AlNb8 (I4/mmm), on the lattice of Nb8In | r²SCAN | bulk modulus 146 GPa
AsSe (P21/c), +2% uniaxial strain along [010] | rev-vdW-DF2 | calculated smallest direct gap 1.131 eV
N4TaZr4 (I4/m) | PET-OMAD-S (machine-learned potential) | bulk modulus 221 GPa
Y2NiZn3 (Pmm2) | PBEsol | volume 18.7 Å³/atom
AsLa2N (P4/mmm) | r²SCAN | density 6.170 g/cm³ | mean distance to the nearest neighbour 2.908 Å | lattice constant a 4.112 Å | lattice constant c 5.838 Å | mean distance from the N site to its 6 nearest neighbours 2.911 Å
NdCo3Ga2 (P6/mmm) | PBE | volume 15.4 Å³/atom
M'-LuTaO4 (P2/c), -0.75% biaxial strain in the (010) plane | r²SCAN | mean electron mass 1.94 m_e
Se6TiVZr (Cm) | MS-B86bl | net moment 0.14 μB/atom